Formula	Symmetry	System	Theory	Remark	Result
orthorhombic MnCuFe3Al3	Imm2	-	PBEsol	-	volumetric mass density 6.564 g cm⁻³; average nearest-neighbour interatomic distance 2.415 Å; average distance from Mn to its 14 nearest neighbors 2.630 Å; average distance from Cu to its 14 nearest neighbors 2.631 Å
Pd2SeS3	Pc	sheet, 3 layers	rVV10	-	cleaving energy 0.55 J/m^2
rhombohedral Zr2Nb2Ru	R3m	-	PBEsol	-	atomic volume 17.8 Å³ per atom
orthorhombic Mg2HgZn2Te5	Imm2	-	PBEsol	-	heat of formation -0.51 eV/atom
cubic TiAuAl	F-43m	zirconium incorporated on the titanium sublattice (Zr_Ti), 1/8 substitution	HSE06	doubtful: it includes the strain energy of another functional's geometry	energy of substitution -0.39 eV
orthorhombic K4AgAu3C8	Fmmm	-	HSE06	-	KAgC2–KAuC2 mixing energy (P42/mmc endmembers as reference) -0.336 meV/atom
GaAl3B4N8	Cm	P substituting for N (site 3 of 8), 1 in 16	r²SCAN	-	energy of substitution 7.41 eV
CdAs2	I4122	Li substituting for Cd, 1 in 8	LDA	doubtful: it includes the strain energy of another functional's geometry	energy of substitution -0.27 eV
orthorhombic MgVO3	Cmcm	-	r2SCAN+rVV10	-	highest spin moment of any atom 0.788 Bohr magnetons
α-sodium monouranate	-	(100)-oriented surface, d_slab = 5.7 Å	HSE06	-	ionisation energy 6.43 eV
rhombohedral cadmium cyanamide (CdCN2)	R-3m	iridium incorporated on the cadmium sublattice (Ir_Cd), 1/8 substitution	r²SCAN	-	unit cell dimension a 3.516 Å; lattice constant c 14.46 Å; relative variation of the volume per atom -2.349 %
BiSbSSe2	Pm	-	HSE06+D3(BJ)	-	theoretical electronic band gap 0.83 eV
monoclinic cobalt diselenide (CoSe2)	C2/m	(100)-oriented surface, d_slab = 8.8 Å	r²SCAN	-	surface energy σ 0.62 J/m^2
orthorhombic Ti5Pd	Cmmm	-	PBEsol	-	compression modulus 133 GPa
rhombohedral RhTe6Br3	R-3c	-	HSEsol	-	theoretical largest spacing between adjacent energy levels near the Fermi level 1.741 eV; theoretical E_gap (HOMO-LUMO) 1.741 eV
Ag3NbSe2Te2	Cmm2	Cd substituting for Ag (site 2 of 2), 1 in 12	r2SCAN+rVV10	-	theoretical largest spacing between adjacent energy levels near the Fermi level 0.708 eV; theoretical E_gap (HOMO-LUMO) 0.272 eV
tetragonal NiNbO4	I41md	-	LC-ωPBE	-	theoretical largest spacing between adjacent energy levels near the Fermi level 7.338 eV; theoretical E_gap (HOMO-LUMO) 7.338 eV; highest spin moment of any atom 0.942 Bohr magnetons
tetragonal MgCdZn2S4	I-42m	aluminum incorporated on the zinc sublattice (Al_Zn), 1/8 substitution	PBEsol	-	energy of substitution 0.73 eV
monoclinic MgCd3Zn2Te5S	Cm	-	HSE06	-	heat of formation -0.66 eV/atom
monoclinic LiVF6	C2/m	-	PBEsol	-	theoretical minimum direct band gap 3.118 eV
orthorhombic In2Ga3P4As	Imm2	(100)-oriented surface, d_slab = 6.0 Å	HISS	-	theoretical minimum direct band gap 1.612 eV
Ca3Pd4Sn2	C2/m	-	r2SCAN+SOC	-	theoretical electronic band gap 0.00 eV
orthorhombic Sr3Pd4Sb4	Immm	neutral palladium-site vacancy (V_Pd) (3-fold site), 33-atom simulation cell	r2SCAN+SOC	-	DOS within ~0.4 eV of E_F 0.457 states/eV per atom
monoclinic Ga4TaNb3O16	C2	-	r²SCAN	-	atomic volume 10.6 Å³ per atom